| compound | symmetry | case | theory | remark | result | experiment |
|---|---|---|---|---|---|---|
| Co₈NiAg | P3m1 | - | EAM (force field) | - | bulk elastic modulus 165 GPa | - |
| BiFeO₃ | R3m | - | rSCAN | - | theoretical E_gap 0.63 eV | - |
| CuSbF6 | P-31c | - | MS0 | doubtful: it includes the strain energy of another functional's geometry | energy relative to the P3m1 phase 6.96 meV atom⁻¹ | - |
| KAg3F6 | Cmmm | - | DFT (PBEsol) | - | enthalpy of formation -1.44 eV atom⁻¹ | - |
| Fe5Ni6Al | Immm | +1.5% uniaxial strain along [001] | DFT (r2SCAN) | - | density of states within about 0.4 eV of the Fermi energy 0.587 states/eV per atom; spin polarization near the Fermi level -48.84 %; maximum local spin moment 2.950 μ_B | - |
| YLuIn₂Al₄ | P4/mmm | - | DFT (PBEsol) | - | bulk elastic modulus 75 GPa | - |
| La3In2Ga | P-3m1 | +1.6% biaxial strain in the (11-20) plane | mBEEF | - | density of states within about 0.2 eV of the Fermi energy 0.563 states/eV per atom | - |
| Ta₃W | Immm | +3.6% [100]/[010] shear strain | rev-vdW-DF2 | - | density of states within about 0.2 eV of the Fermi energy 0.946 states/eV per atom; average vF 4.924 10⁵ m/s; ΔE vs. the undeformed cell 4.488 meV atom⁻¹; shear stress 2.297 GPa | - |
| PtAg3 | Pm-3m | - | DFT (r2SCAN) | doubtful | density of states within about 0.2 eV of the Fermi energy 0.255 states/eV per atom | - |
| SbTeSe₄ | C2 | - | rev-vdW-DF2 | - | enthalpy of formation -0.09 eV atom⁻¹ | - |
| Fe₆CdSi | R-3m | in the ferromagnetic phase | WC | - | total magnetic moment per atom 1.49 μ_B/atom | - |
| TcPt₃O₆ | Cmmm | (010)-plane biaxial strain: -1.5% | PET-MAD-S 1.6 (machine-learned potential) | doubtful: it relaxed to a cell whose proportions differ from the given one's by over 8% | atomic volume 11.1 Å^3/atom | - |
| GeSe₂ | Fdd2 | (100)-plane biaxial strain: +1.2% | DFT (PBEsol) | - | ΔE vs. the undeformed cell 0.475 meV atom⁻¹; average in-plane stress (tensile positive) 0.368 GPa | - |
| UFe₂Si₂ | I4/mmm | (001)-plane biaxial strain: +2.25%, cell clamped out of plane | PBEsol+SOC | - | density of states within about 0.2 eV of the Fermi energy 1.157 states/eV per atom; maximum local spin moment 0.697 μ_B; maximum absolute site-resolved orbital moment m_orb 0.928 μ_B | - |
| monoclinic benzene (C6H6) | P21/c | +3% biaxial strain in the (001) plane, other dimensions held | HSE06+D3 | - | theoretical Eg^dir 5.506 eV; ΔE vs. the undeformed cell 0.182 meV atom⁻¹; average in-plane stress (tensile positive) 0.455 GPa | - |
| Sn₂SBr₂ | R-3m | - | r²SCAN+rVV10 | - | c13 15.60 GPa; c33 29.42 GPa; c44 10.49 GPa; ν (Hill average) 0.290 | - |
| C₅H₆IN₃O₂ | P2₁2₁2₁ | under an applied pressure of 2 GPa | r²SCAN+D3(BJ) | - | electron effective mass 3.69 m₀ | - |
| LaCu2O4 | I41/a | - | DFT (PBEsol) | - | density of states within about 0.4 eV of the Fermi energy 0.402 states/eV per atom; spin polarization near the Fermi level 10.06 %; maximum local spin moment 0.220 μ_B | - |
| K₃AlF₆ | Fm-3m | starting from the Fm-3m structure | hybrid DFT (HSE06) | - | enthalpy of formation -3.29 eV atom⁻¹ | K3AlF6 (I41/a): formation enthalpy -3358.1 kJ/mol, or -3.4804 eV/atom |
| fct FePt | - | under an applied pressure of 4 GPa | PBEsol+DMFT | - | largest paramagnetic-state d-shell local moment at long times 2.476 μ_B; instantaneous d-shell moment (maximum over sites) 2.748 μ_B | - |
| SrSc₂InGe | I4mm | - | BEEF-vdW | - | enthalpy of formation -0.40 eV atom⁻¹ | - |
| W5MoN6 | P3m1 | +2% biaxial strain in the (0001) plane | WC | - | density of states within about 0.4 eV of the Fermi energy 0.700 states/eV per atom | - |
| Pb6GeSi5 | P3m1 | - | PET-MAD-S 1.6 (machine-learned potential) | - | atomic volume 30.3 Å^3/atom | - |
| CrIr₄ | I4/m | - | MACE-MPA-0 (machine-learned potential) | - | Hill shear modulus 206.3 GPa; VRH-averaged elastic modulus E 520.1 GPa; c11 616.9 GPa; c12 220.9 GPa; c13 252.7 GPa; c33 572.1 GPa | - |